{"compound": "Sr2ScNbO6", "space_group": "P4/mmm", "method": "MACE-MPA-0 (machine-learned potential)", "lowest Γ-point phonon frequency excluding acoustic modes (imaginary reported as negative) [cm^-1]": -143.9}
{"compound": "LiNaS", "space_group": "No. 194", "method": "GW (G₀W₀@PBE)", "theoretical min. direct gap [eV]": 4.771}